Calculated properties

hybrid DFT (HSE06) run on CaPt7Bi2P2 (I4/mmm), neutral Ca-on-Bi antisite, 24-atom cell finished: density of states within about 0.4 eV of the Fermi level = 0.299 states/eV per atom